## Au2GeSb [R-3m, rhombohedral]
PBEsol results
minimum optical phonon frequency ω_min at the Γ point (imaginary modes negative): 84.54 cm^-1

## Al3GaTi2O10 [Cm, monoclinic]
MACE-MPA-0 (machine-learned potential) results
atomic volume: 10.7 Å^3/atom

## ScAl2 [P6/mmm, hexagonal], (11-20) surface, t_film = 8.9 Å
PBEsol results
density of electronic states g(E) within roughly 0.2 eV on either side of the Fermi level: 0.612 states/eV per atom

## Ti6ZnSn [Pm-3, cubic], point defect V_Zn×, 32-site supercell
r²SCAN results
density of electronic states g(E) within roughly 0.4 eV on either side of the Fermi level: 1.328 states/eV per atom

## CdZn4O5 [I-4], (100) surface, 3.7 Å film
HSE03 results
theoretical band-gap energy: 2.40 eV

## TiV3N2 [Imma, orthorhombic]
PBEsol results
theoretical band-gap energy: 0.00 eV

## Hf2Ta3 [C2/m, monoclinic], (001) surface, t_film = 11.6 Å
r²SCAN results
nearest-neighbor distance averaged over all atoms: 2.777 Å
height difference between the highest and lowest nuclei in the film: 10.95 Å
minimum distance between any two atoms: 2.662 Å

## CaMg6Gd [P-6m2, hexagonal]
HSE06 results
density of electronic states g(E) within roughly 0.4 eV on either side of the Fermi level: 0.525 states/eV per atom
spin polarization P close to the Fermi level: -0.80 %
largest single-site spin moment (m_max): 7.456 μB